the second transition state in the aqueous cleavage of the Si-Si bond of SiHF-Si on an edge of a ten-atom cage cut from silicon and capped with H, as on a (100) face (a cluster model of silicon) by water (helped by H3PO4), 3 further explicit waters, etchant at 1 mol/L, associative path; at this point: Si-Si breaks; B3LYP-D4/C-PCM; Si–Si(leaving group) distance: 3.521 Å; modulus of the imaginary frequency ωi: 51 1/cm
Int2 of Si-Si bond breaking in Si(SiH3)F2-SiH3 by F⁻ in aqueous solution (cluster model of silicon), 2 further explicit waters, etchant at 1 mol/L, associative path; at this point: with the bond broken and a new group on the center; B3LYP-D4/C-PCM; Si–Si(leaving group) distance: 4.319 Å; interatomic distance between Si and O in the new bond: 1.963 Å; ∠(new ligand–central atom–leaving group): 85 deg
first intermediate in the aqueous cleavage of the Si-Si bond of Si(OH)3-SiH2CH3 (a cluster model of carbon-doped silicon) by F⁻, 3 further explicit waters, etchant at 1 mol/L, associative path; at this point: adduct; B3LYP-D4/C-PCM; Si–Si(leaving group) distance: 2.352 Å; interatomic distance between Si and F in the new bond: 1.803 Å; ∠(new ligand–central atom–leaving group): 86 deg
the second intermediate in the aqueous cleavage of the Si-Si bond of SiH-Si at a corner of a ten-atom cage cut from silicon and capped with H, as on a (111) face (a cluster model of silicon) by OH⁻, 3 further explicit waters, etchant at 1 mol/L, associative path; at this point: with the bond broken and a new group on the center; B3LYP-D4/C-PCM; Si–Si(leaving group) distance: 2.933 Å; interatomic distance between Si and O in the new bond: 1.739 Å; ∠(new ligand–central atom–leaving group): 173 deg
the first intermediate in the aqueous cleavage of the Si-Si bond of SiH(OSiH3)2-SiH3 (a cluster model of silicon's native oxide) by water (helped by NH3), 3 further explicit waters, etchant at 1 mol/L, associative path; at this point: adduct; B3LYP-D4/C-PCM; Si–Si(leaving group) distance: 2.354 Å
silicon cluster Si(OH)3-SiH2SiH3, first transition state of aqueous Si-Si bond oxidation by H2O2, 3 further explicit waters, etchant at 1 mol/L, multistep oxidation; at this point: Si-O forms and H transfer; B3LYP-D4/C-PCM; Si–Si(leaving group) distance: 2.361 Å; modulus of the imaginary frequency ωi: 543 1/cm; bond-forming Si–O distance: 1.971 Å; angle of the bond being formed to the leaving-group bond: 84 deg
TS-2 of aqueous OH⁻ attack cleaving the Si–Si bond in Si(SiH3)2(OH)-SiH3, a silicon cluster model, 2 further explicit waters, etchant at 1 mol/L, associative path; at this point: Si-Si breaks; B3LYP-D4/C-PCM; Si–Si(leaving group) distance: 2.812 Å; modulus of the imaginary frequency ωi: 40 1/cm
second intermediate in the aqueous cleavage of the Si-Si bond of SiF3-SiF3 (a cluster model of silicon) by HF, 3 further explicit waters, etchant at 1 mol/L, associative path; at this point: with the bond broken and a new group on the center; B3LYP-D4/C-PCM; Si–Si(leaving group) distance: 3.955 Å
second intermediate in the aqueous cleavage of the Si-Si bond of SiF2-Si on an edge of a ten-atom cage cut from silicon and capped with H, as on a (100) face (a cluster model of silicon) by acid hydrolysis with H3O⁺, 3 further explicit waters, etchant at 1 mol/L, associative path; at this point: adduct; B3LYP-D4/C-PCM; Si–Si(leaving group) distance: 2.357 Å; interatomic distance between Si and O in the new bond: 1.723 Å; ∠(new ligand–central atom–leaving group): 122 deg
first intermediate in the aqueous cleavage of the Si-Si bond of SiH2F-SiH3 (a cluster model of silicon) by F⁻ with NH4⁺, 3 further explicit waters, etchant at 1 mol/L, its parts already together, associative path; at this point: adduct; B3LYP-D4/C-PCM; Si–Si(leaving group) distance: 2.355 Å